Calculations on a C atom (in CHO2; bonded to H and 2 O) of reacted HCOOH (split into CHO2 (on Hf) and H (on O)) on non-crystalline HfO2 carrying 6.7 fluorine atoms per nm² of surface (surface coverage 0.84 nm⁻²) with r2SCAN ΔSCF on r2SCAN+rVV10 geometries (remark: not checked against measurements; one small patch, and a learned potential made the glass; the surface is metastable, as it has a lower form; other products may be lower) yield a C 1s initial-state CLS relative to the C bonded to H and 2 O in the free HCOOH molecule of 0.48 eV.